Calculated properties

According to r2SCAN+rVV10, CdAlSbSe (Pmn21) has a shear modulus of 22 GPa and a Young's modulus of 59 GPa. According to r2SCAN+U, Mn2Sm2O7 (Fd-3m) has a shear modulus of 112 GPa and a Young's modulus of 282 GPa. At the r²SCAN level, Co4Mn (R-3m) shows a shear modulus of 102 GPa and a Young's modulus of 259 GPa. At the r²SCAN level, Ti2GdRbO6 (Cmc21) shows a shear modulus of 56 GPa and a Young's modulus of 139 GPa. At the r²SCAN level, CoBe3Se4 (P-43m) shows a shear modulus of 45 GPa and a Young's modulus of 113 GPa. According to r²SCAN, AuPtSc2SiSb (R3m) has a shear modulus of 54 GPa and a Young's modulus of 141 GPa. According to r²SCAN, CdHgRbF6 (F-43m) has a shear modulus of 21 GPa and a Young's modulus of 56 GPa. At the r²SCAN level, SrYbZn2O4 (P21/c) shows a shear modulus of 54 GPa and a Young's modulus of 138 GPa. According to r²SCAN, InRhS3 (I41/amd) has a shear modulus of 32 GPa and a Young's modulus of 84 GPa. At the GGA-PBEsol level, ZnPt4Si3 (R3) shows a shear modulus of 31 GPa and a Young's modulus of 88 GPa. According to r²SCAN, BeLi22Cl24 (P-42m) has a shear modulus of 9 GPa and a Young's modulus of 25 GPa. At the r²SCAN level, Li3B5O10H2 (P41212) shows a shear modulus of 39 GPa and a Young's modulus of 101 GPa. At the r²SCAN level, Ta2TiO6 (P42/mnm) shows a shear modulus of 93 GPa and a Young's modulus of 244 GPa. At the r2SCAN+U level, WTiO5 (P21/c) shows a shear modulus of 76 GPa and a Young's modulus of 190 GPa. According to r²SCAN, Sc2BO (Cmcm) has a shear modulus of 115 GPa and a Young's modulus of 277 GPa. At the r2SCAN+rVV10 level, Ti2Ag3NaSe6 (Cm) shows a shear modulus of 18 GPa and a Young's modulus of 49 GPa. At the r²SCAN level, Al2Cu2LaSr3O10 (P21) shows a shear modulus of 57 GPa and a Young's modulus of 149 GPa. At the r²SCAN level, BiIn2GaO5 (P-6m2) shows a shear modulus of 51 GPa and a Young's modulus of 138 GPa. According to r²SCAN, Mo3Nb2Ta (P-3m1) has a shear modulus of 78 GPa and a Young's modulus of 211 GPa. At the r²SCAN level, CaSe2 (Pa-3) shows a shear modulus of 15 GPa and a Young's modulus of 40 GPa. At the r²SCAN level, CaMnB4 (Pbam) shows a shear modulus of 181 GPa and a Young's modulus of 399 GPa. According to r²SCAN, Ag4Pd4YLu (Amm2) has a shear modulus of 51 GPa and a Young's modulus of 133 GPa. According to r2SCAN+U, BiCrO3 (Pnma) has a shear modulus of 88 GPa and a Young's modulus of 228 GPa. According to r2SCAN+rVV10, Cu2InSbS4 (Cm) has a shear modulus of 21 GPa and a Young's modulus of 57 GPa. According to r2SCAN+rVV10, GaGeAsTe (R3m) has a shear modulus of 22 GPa and a Young's modulus of 53 GPa. According to r²SCAN, Ga2AgAsS2 (I-4m2) has a shear modulus of 28 GPa and a Young's modulus of 73 GPa. According to r2SCAN+rVV10, In6BeAs4Se4 (P-42m) has a shear modulus of 25 GPa and a Young's modulus of 65 GPa. At the GGA-PBEsol level, Tc8BC (P-6m2) shows a shear modulus of 173 GPa and a Young's modulus of 443 GPa. At the r²SCAN level, Hf3Te (Pm-3n) shows a shear modulus of 18 GPa and a Young's modulus of 50 GPa. According to r2SCAN+rVV10, GeSbTe (P-3m1) has a shear modulus of 22 GPa and a Young's modulus of 55 GPa. According to r²SCAN, Bi3Ni2Zr2K (P-3m1) has a shear modulus of 15 GPa and a Young's modulus of 41 GPa. According to r2SCAN+D4, WAs2Te2 (R3m) has a shear modulus of 24 GPa and a Young's modulus of 59 GPa.